* Ni5Cu in P-6m2, -1.5% biaxial strain in the (0001) plane: LDA electronic DOS in a window of about ±0.2 eV centered on the Fermi energy 1.566 states/eV per atom, spin polarization near EF -73.35 %, maximum local spin moment 0.605 Bohr magnetons, E_MCA (positive: easy axis, negative: easy plane) -0.046 meV atom⁻¹, MAE per unit volume (positive for easy-axis anisotropy) -0.746 MJ/m³, orbital magnetic moment of the most magnetic element 0.039 Bohr magnetons